Computed values

HSE06 gives TlAlO2 (Ima2, #46) a magnetic moment per atom of 0.00 Bohr magnetons per atom.
r2SCAN gives Ir2Pt3Ga (C2/m, #12) a magnetic moment per atom of 0.00 Bohr magnetons per atom.
r2SCAN+rVV10 gives Hg2PCl2 (C2/m) a magnetic moment per atom of 0.00 Bohr magnetons per atom.
r2SCAN gives BeAlB3O7 (P-43m, #215) a magnetic moment per atom of 0.00 Bohr magnetons per atom.
r2SCAN predicts that TbNi4Ga (F-43m, #216) (remark: 4f moments left out) has a magnetic moment per atom of 0.00 Bohr magnetons per atom.
r2SCAN+rVV10 predicts that La2C2Te (C2/m, #12) has a magnetic moment per atom of 0.00 Bohr magnetons per atom.
r2SCAN predicts that Ti2Rh (I4/mmm, #139) has a magnetic moment per atom of 0.00 Bohr magnetons per atom.
r2SCAN+rVV10 predicts that LiGaI2 (I41/amd, #141) has a magnetic moment per atom of 0.00 Bohr magnetons per atom.
vdW-DF-cx predicts that InOCl (indium oxychloride) (Pmmn, #59) has a magnetic moment per atom of 0.00 Bohr magnetons per atom.
r2SCAN gives TaON (I41md) a magnetic moment per atom of 0.00 Bohr magnetons per atom.
r2SCAN gives NiThN2 (I4/mcm, #140) a magnetic moment per atom of 0.00 Bohr magnetons per atom.
r2SCAN predicts that Cu2ZrGeS4 (Cm) has a magnetic moment per atom of 0.00 Bohr magnetons per atom.
r2SCAN gives rock-salt YSb (Fm-3m) a magnetic moment per atom of 0.00 Bohr magnetons per atom.
r2SCAN+D4 gives NeWS2 (P-6m2, #187) a magnetic moment per atom of 0.00 Bohr magnetons per atom.
r2SCAN gives Ti2CuSb3 (P-4m2, #115) (remark: the magnetic order is undecided) a magnetic moment per atom of 0.08 Bohr magnetons per atom.
r2SCAN predicts that La2Be2SiO7 (P21, #4) has a magnetic moment per atom of 0.00 Bohr magnetons per atom.
r2SCAN gives GdPd2Cu3 (Imm2, #44) (remark: the magnetic order is undecided) a magnetic moment per atom of 0.00 Bohr magnetons per atom.
vdW-DF3-opt2 predicts that IrSeI (P63mc, #186) has a magnetic moment per atom of 0.00 Bohr magnetons per atom.
r2SCAN+rVV10 gives Ga3AlSb4 (P-43m, #215) a magnetic moment per atom of 0.00 Bohr magnetons per atom.
r2SCAN gives Co2CuGa4 (R-3m, #166) a magnetic moment per atom of 0.00 Bohr magnetons per atom.
r2SCAN gives MgNi6Sb (Fm-3m, #225) a magnetic moment per atom of 0.15 Bohr magnetons per atom.
r2SCAN predicts that TmIr2P2 (P4/nmm, #129) (remark: 4f moments left out) has a magnetic moment per atom of 0.00 Bohr magnetons per atom.
r2SCAN+U gives Hg2CrO5 (P21/c) a magnetic moment per atom of 0.00 Bohr magnetons per atom.
r2SCAN+rVV10 predicts that YIr3B2 (P6/mmm) has a magnetic moment per atom of 0.00 Bohr magnetons per atom.
r2SCAN predicts that Na3ScV2O8 (P-3m1, #164) has a magnetic moment per atom of 0.00 Bohr magnetons per atom.
r2SCAN+rVV10 predicts that Zn2NI (Pnma) has a magnetic moment per atom of 0.00 Bohr magnetons per atom.
r2SCAN gives ScTi10As12 (P3m1, #156) a magnetic moment per atom of 0.00 Bohr magnetons per atom.
r2SCAN gives Zr4Al3C6 (P-6m2) a magnetic moment per atom of 0.00 Bohr magnetons per atom.
r2SCAN predicts that Y2O2(SO4) (yttrium oxysulfate) (C2/c, #15) has a magnetic moment per atom of 0.00 Bohr magnetons per atom.
r2SCAN predicts that RbKNb2N4 (Pbca, #61) has a magnetic moment per atom of 0.00 Bohr magnetons per atom.
r2SCAN gives BaPt(SeO3)2 (C2/m, #12) a magnetic moment per atom of 0.00 Bohr magnetons per atom.
PBE gives EuCo2P2 (I4/mmm) a magnetic moment per atom of 0.00 Bohr magnetons per atom.